Simulation summary

| Compound | Case | Functional | Remark | Result |
|---|---|---|---|---|
| Br_Se-substituted γ-InSe (R3m) at an Br fraction of 6.25% on the Se site, 1.1×10²¹ cm⁻³ | bulk layered host, neutral dopant superlattice, site next to 3 In on the +z side of its layer, pristine r2SCAN+rVV10 lattice constants, dopant site symmetry 3m, without spin-orbit coupling | HSE06 on r2SCAN+rVV10 geometries | not checked against measurements; another form is close in energy, and other methods may prefer it; its carriers are neither clearly free nor bound; the conduction band edge is ill-defined | dopant-induced shift of the lowest split conduction-band-edge level in the minority spin channel -0.091 eV; spectral weight carried by the lowest level split from the bottom of the conduction band, for minority spin 81 %; energy of the second-lowest minority-spin CBM-derived level relative to the undoped CBM 0.218 eV; host CBM character of the second-lowest CBM-derived minority-spin level 17 % |
| AlN (space group P63mc) doped with 1.3×10²¹ cm⁻³ Te (2.78% of the N sublattice) | neutral dopants repeated periodically, r2SCAN lattice constants of the undoped host, site symmetry m (Cs), SOC neglected | LAK on r2SCAN geometries | not checked against measurements | doping-induced shift of the lowest majority-spin CBM sublevel -1.725 eV; spectral weight of the lowest sublevel of the split conduction band edge (majority spin) 13 %; change in energy on doping of the second-lowest component of the split majority-spin conduction band edge -0.041 eV; majority-spin spectral weight of the second-lowest split conduction-band-edge level 65 %; majority-spin shift of the third-lowest conduction-band-edge sublevel upon doping 0.876 eV; percentage spectral weight of the third-lowest split CBM level, majority-spin channel 8 % |
| GaSb (F-43m) with Te on 1.56% of the Sb sites (2.7×10²⁰ cm⁻³) | periodic array of neutral dopants, at the undoped r2SCAN+rVV10 lattice, no spin-orbit coupling | TASK on r2SCAN geometries | not checked against measurements | doping-induced energy shift of the bottom level of the split CB edge manifold -0.072 eV; lowest-sublevel spectral weight of the split conduction band minimum (CBM) 90 %; change in energy on doping of the second-lowest level arising from the conduction band edge splitting 0.123 eV; Bloch spectral weight of the next-to-lowest level of the split CB edge 8 % |
| Be-doped 3C-SiC (F-43m) with 3.12% of the Si sites substituted (1.5×10²¹ cm⁻³) | neutral dopants in a periodic supercell, lattice constants fixed at the undoped r2SCAN values, 3m site symmetry, without SOC | DFT-r2SCAN | not checked against measurements; another form is close in energy, and other methods may prefer it; its carriers are neither clearly free nor bound | dopant-induced shift of the lowest split conduction-band-edge level in the minority spin channel 0.096 eV; spectral weight carried by the lowest level split from the bottom of the conduction band, for minority spin 33 %; energy of the second-lowest minority-spin CBM-derived level relative to the undoped CBM 0.179 eV; host CBM character of the second-lowest CBM-derived minority-spin level 66 % |
| AlP (space group F-43m) doped with 7.6×10²⁰ cm⁻³ S occupying 3.12% of the P sublattice | regularly spaced neutral dopants, constrained to the pristine r2SCAN cell, no SO coupling | TASK on r2SCAN geometries | not checked against measurements | doping-induced energy shift of the bottom level of the split CB edge manifold -0.157 eV; lowest-sublevel spectral weight of the split conduction band minimum (CBM) 33 %; change in energy on doping of the second-lowest level arising from the conduction band edge splitting -0.034 eV; Bloch spectral weight of the next-to-lowest level of the split CB edge 67 % |
| cubic BN (F-43m) doped with Se on 6.25% of the N sites (5.3×10²¹ cm⁻³) | regularly spaced neutral dopants, constrained to the pristine r2SCAN cell, no SO coupling | HSE06 on r2SCAN geometries | not checked against measurements | doping-induced energy shift of the bottom level of the split CB edge manifold -1.167 eV; lowest-sublevel spectral weight of the split conduction band minimum (CBM) 31 %; change in energy on doping of the second-lowest level arising from the conduction band edge splitting -0.251 eV; Bloch spectral weight of the next-to-lowest level of the split CB edge 66 % |
| cubic SrTiO3 (Pm-3m) with Ge/(Ge+Ti) = 3.7% (6.2×10²⁰ cm⁻³) | regularly spaced neutral dopants, constrained to the pristine r2SCAN cell, no SO coupling | TASK on r2SCAN geometries | not checked against measurements | doping-induced energy shift of the bottom level of the split CB edge manifold 0.018 eV; lowest-sublevel spectral weight of the split conduction band minimum (CBM) 86 %; change in energy on doping of the second-lowest level arising from the conduction band edge splitting 0.213 eV; Bloch spectral weight of the next-to-lowest level of the split CB edge 11 % |
| GaSb (space group F-43m) doped with 5.5×10²⁰ cm⁻³ Bi occupying 3.12% of the Sb sublattice | periodic doping, neutral charge state, lattice vectors held at pristine r2SCAN+rVV10 values, SOC off | LAK on r2SCAN geometries | not checked against measurements | doping-induced energy shift of the bottom level of the split CB edge manifold -0.048 eV; lowest-sublevel spectral weight of the split conduction band minimum (CBM) 87 %; change in energy on doping of the second-lowest level arising from the conduction band edge splitting 0.073 eV; Bloch spectral weight of the next-to-lowest level of the split CB edge 12 % |
| GaAlAs2 (P-4m2) with Be on 6.25% of the Ga sites (6.8×10²⁰ cm⁻³) | ordered alloy, periodic array of neutral dopants, at the undoped r2SCAN lattice, no spin-orbit coupling | TASK on r2SCAN geometries | not checked against measurements | doping-induced energy shift of the bottom level of the split CB edge manifold 0.040 eV; lowest-sublevel spectral weight of the split conduction band minimum (CBM) 50 %; change in energy on doping of the second-lowest level arising from the conduction band edge splitting 0.108 eV; Bloch spectral weight of the next-to-lowest level of the split CB edge 38 % |
| cubic SrTiO3 (Pm-3m) doped with Si on 12.5% of the Ti sites (2.1×10²¹ cm⁻³) | regularly spaced neutral dopants, constrained to the pristine r2SCAN cell, no SO coupling | DFT-r2SCAN | not checked against measurements | doping-induced energy shift of the bottom level of the split CB edge manifold 0.051 eV; lowest-sublevel spectral weight of the split conduction band minimum (CBM) 76 %; change in energy on doping of the second-lowest level arising from the conduction band edge splitting 0.302 eV; Bloch spectral weight of the next-to-lowest level of the split CB edge 16 % |
| 4H-SiC (P63mc) with Cd on 2.78% of the C sites (1.3×10²¹ cm⁻³) | periodic array of neutral dopants, site beside 4 Si (hexagonal), at the undoped r2SCAN lattice, site symmetry 3m, no spin-orbit coupling | LAK on r2SCAN geometries | not checked against measurements; another form is close in energy, and other methods may prefer it | doping-induced shift of the lowest majority-spin CBM sublevel -1.358 eV; spectral weight of the lowest sublevel of the split conduction band edge (majority spin) 11 %; change in energy on doping of the second-lowest component of the split majority-spin conduction band edge -0.007 eV; majority-spin spectral weight of the second-lowest split conduction-band-edge level 57 %; majority-spin shift of the third-lowest conduction-band-edge sublevel upon doping 0.197 eV; percentage spectral weight of the third-lowest split CBM level, majority-spin channel 23 % |
| 2H-MoTe2:Br (P63/mmc, [Br] = 2.6×10²⁰ cm⁻³, 1% of Te sites) | bulk layered crystal, periodic neutral dopants, undoped r2SCAN+rVV10 lattice, site symmetry m, no SOC | TASK on r2SCAN+rVV10 geometries | not checked against measurements; another form is close in energy, and other methods may prefer it | doping-induced shift of the lowest majority-spin CBM sublevel -0.017 eV; spectral weight of the lowest sublevel of the split conduction band edge (majority spin) 80 %; change in energy on doping of the second-lowest component of the split majority-spin conduction band edge 0.055 eV; majority-spin spectral weight of the second-lowest split conduction-band-edge level 11 % |
| AlN (P63mc) with Sn on 6.25% of the Al sites (3.0×10²¹ cm⁻³) | periodic array of neutral dopants, at the undoped r2SCAN lattice, no spin-orbit coupling | HSE06 on r2SCAN geometries | not checked against measurements; the conduction band edge is ill-defined | doping-induced shift of the lowest majority-spin CBM sublevel -2.238 eV; spectral weight of the lowest sublevel of the split conduction band edge (majority spin) 40 %; change in energy on doping of the second-lowest component of the split majority-spin conduction band edge 0.305 eV; majority-spin spectral weight of the second-lowest split conduction-band-edge level 47 % |
| MgZnO2:Mo (Pmc2₁, No. 26) with Mo substituting for 3.12% of the Zn (6.6×10²⁰ cm⁻³) | ordered alloy, periodic array of neutral dopants, at the undoped r2SCAN lattice, site symmetry 1, no spin-orbit coupling | TASK on r2SCAN geometries | not checked against measurements; another form is close in energy, and other methods may prefer it; its carriers are neither clearly free nor bound; the conduction band edge is ill-defined | doping-induced shift of the lowest majority-spin CBM sublevel -0.407 eV; spectral weight of the lowest sublevel of the split conduction band edge (majority spin) 24 %; change in energy on doping of the second-lowest component of the split majority-spin conduction band edge 0.035 eV; majority-spin spectral weight of the second-lowest split conduction-band-edge level 72 % |
| Se-doped 2H-MoTe2 (P63/mmc, 6.25% of Te sites substituted, 1.6×10²¹ cm⁻³) | layered bulk, neutral dopants in a periodic supercell, undoped r2SCAN+rVV10 lattice parameters, without SOC | TASK on r2SCAN+rVV10 geometries | not checked against measurements; the conduction band edge is ill-defined | doping-induced energy shift of the bottom level of the split CB edge manifold -0.039 eV; lowest-sublevel spectral weight of the split conduction band minimum (CBM) 28 %; change in energy on doping of the second-lowest level arising from the conduction band edge splitting 0.052 eV; Bloch spectral weight of the next-to-lowest level of the split CB edge 69 % |